Simulation summary

## Cd<sub>8</sub>Se<sub>5</sub>Te<sub>3</sub> (Pm, No. 6)
DFT-LDA results
computed E<sub>LUMO</sub> − E<sub>HOMO</sub>: 0.070 eV